Computed values

Ga at the Σ13 (510) symmetric tilt grain boundary about [001] in bcc Mo (solute coverage of one atom per 0.76 nm²) was studied in r2SCAN (remark: this method missed its lab check), where its segregation energy at the most stable site, relative to a substitutional site in bulk Mo (negative = favorable segregation) equals -0.67 eV.